hydroxylated monoclinic ZrO2(-111), with 4.5 bridging OH per nm², surface Zr atom (bonded to 7 O; 1.5 Å below the adsorbate-free surface's top heavy atom) beside reacted benzotriazole (split into C6H4N3 (on Zr) and H (on O)), coverage 0.75 per nm² by r2SCAN on r2SCAN+rVV10 geometries (remark: other products may be lower) → Bader charge of Zr (ground state) 2.67 e, Bader charge of Zr (with the core hole, counting its charge) 2.73 e